## Ca4Cu3Al (space group Pmm2), Li substituting for Cu (site 1 of 3), 1 in 12
DFT-PBEsol results
substitution energy: 0.34 eV

## Sr-Mg-In compound Sr3Mg2In9 (space group C2/m, monoclinic), Ge on the In site (8-fold site), 1 in 18
r2SCAN+rVV10 results
substitution energy: 0.49 eV

## Sn3TiS2Se6 (space group P3m1, trigonal), neutral Se-on-S antisite defect (site 2 of 2), 36-atom cell
r2SCAN+D3(BJ)-ATM results
theoretical largest energy gap near the Fermi level: 0.285 eV
theoretical highest occupied to lowest unoccupied eigenvalue gap: 0.285 eV

## Ru-Rh-Co-Ni compound RuRhCoNi2 (space group Cm, monoclinic)
DFT-r2SCAN results
mean bond length at the Co site for 12-fold coordination: 2.577 Å
mean bond length at the Ni site for 12-fold coordination: 2.577 Å

## Rh-Al compound Rh7Al (space group Fm-3m, cubic), Cu on the Rh site (next to 2 Al and 10 Rh), 1 in 28
DFT-PBEsol results
density of states within about 0.4 eV of the Fermi energy: 0.993 states/eV per atom

## La6In2Al (space group P31m), neutral In vacancy, 27-atom cell, from the pure elements
AM05 results
remark: doubtful: it includes the strain energy of another functional's geometry
energy of formation: 1.80 eV

## Ruddlesden-Popper TiSr2O4 (space group I4/mmm, tetragonal), As on the O site (next to 1 Ti), 1 in 20
WC results
M_tot per cell: 1 μB
highest spin moment of any atom: 0.634 μB

## Cu2InAlSSe3 (space group P1), neutral Cu-on-Al antisite, 40-atom cell
r2SCAN+rVV10 results
remark: doubtful: the moment doesn't fit the electron count, so bands are partly filled on this k-mesh
M_tot per cell: 0.736 μB
highest spin moment of any atom: 0.106 μB